Simulation summary

AcZn2PN4 (I-42m) | PBEsol | ΔHf -0.74 eV per atom